| Formula | Space group | System | Method | Result |
|---|---|---|---|---|
| GeSiC | P3m1, no. 156 | -2% uniaxial strain along [0001] | MACE-MPA-0 (machine-learned potential) | lowest optical phonon at the zone centre (negative if imaginary) 87.56 cm⁻¹ |
| AuCN | R3m, no. 160 | - | GW (G₀W₀@r²SCAN) | calculated smallest direct gap 5.675 eV |